Calculations on TiF4 adsorbed on bare Mo(110) (coverage 0.89 per nm², intact) with vdW-DF2 yield a shortest Ti_ads–Mo_surf bond distance of 2.73 Å.